Calculated properties

Calculations on SrPd3Au2 (P6/mmm) with M11-L yield a density of states within about 0.2 eV of the Fermi level of 0.258 states/eV per atom. Calculations on Zr6W (R-3) with EAM (force field) yield a volume of 21.7 Å³/atom. Calculations on BaTa2Se2S4 (Cm) with DFT (r2SCAN) yield a mean electron mass of 1.07 m_e. Calculations on HfFe<sub>5</sub> (F-43m, #216) (under biaxial strain of +2% in the (001) plane) with PET-OMat-S (machine-learned potential) yield an energy relative to the unstrained cell of 7.449 meV/atom and a mean in-plane stress, positive in tension of 4.532 GPa. With hybrid DFT (HSE06), we obtain for NiZnC<sub>4</sub>N<sub>4</sub> (P4<sub>2</sub>/mcm, #132) (at p = 3 GPa) a calculated smallest direct gap of 4.871 eV. Calculations on NaBeBi (P4/nmm, #129) with hybrid DFT (HSE06) yield a density of 5.854 g/cm³, a mean distance to the nearest neighbour of 2.824 Å, a lattice constant a of 4.294 Å, a lattice constant c of 7.416 Å and a mean distance from the Bi site to its 4 nearest neighbours of 2.636 Å. With rSCAN, we obtain for Mg<sub>4</sub>SnSiO<sub>8</sub> (P3m1, #156) (remark: doubtful: it includes the strain energy of another functional's geometry) an energy of formation of -2.64 eV/atom. Calculations on C<sub>14</sub>H<sub>8</sub>N<sub>2</sub> (P2<sub>1</sub>, #4) with r2SCAN+rVV10 (remark: doubtful: this method may have relaxed the cell to another structure than the given one) yield a mean electron mass of 2.25 m_e. Calculations on Sr2AuO2I (R-3m) with SevenNet-l3i5 (machine-learned potential) yield a lowest optical phonon at the zone centre (negative if imaginary) of 43.96 cm⁻¹. Calculations on Ru<sub>2</sub>Ni<sub>9</sub>As (P4/mmm, #123) with DFT-PBEsol yield a volume of 11.1 Å³/atom. Calculations on SnPt<sub>2</sub>S<sub>2</sub>Se<sub>4</sub> (P3m1, #156) with HSE06+D3(BJ) (remark: doubtful) yield a calculated smallest direct gap of 1.446 eV. With DFT-PBEsol, we obtain for NaBaLaBr6 (P3) (-1% biaxial strain in the (0001) plane) (remark: doubtful) a hole mass (harmonic mean over directions) of 0.802 m_e.